First-principles data

Task: estimate the PBE+D3 result for BaIrO3 (barium iridate) (Pm-3m).
Answer: spin moment of Ir 0.00 μB

Task: estimate the vdW-DF3-opt2 result for ZrIr (Pm-3m).
Answer: spin moment of Ir 0.00 μB